DFT results

Calculations on 2H-tantalum disulfide with PBE+D3(BJ) yield a N(E) within ~0.2 eV of EF of 0.750 states/eV per atom.